Calculated properties

## Li₂SbSe₃ in No. 2, (100) face
DFT (r2SCAN) results
surface formation energy: 0.21 J/m2

## RuSr₃O₆ in No. 14, (11-3) face
DFT (r2SCAN) results
surface formation energy: 0.86 J/m2

## cadmium carbodiimide in No. 166, (01-12) face
DFT (r2SCAN) results
surface formation energy: 0.41 J/m2

## silver metaborate in No. 9, (110) face
DFT (r2SCAN) results
remark: may be polar
surface formation energy: 0.45 J/m2

## Be₂GeSiP₄ in No. 82, (121) face
DFT (r2SCAN) results
surface formation energy: 1.24 J/m2

## C15 Pt₂Na in No. 227, (331) face
DFT (r2SCAN) results
surface formation energy: 1.42 J/m2

## CdHg₃S₄ in No. 121, (110) face
r2SCAN+rVV10 results
surface formation energy: 0.42 J/m2

## Ca2AuSi2 in Immm, (011) surface
DFT (r2SCAN) results
surface formation energy: 0.76 J/m2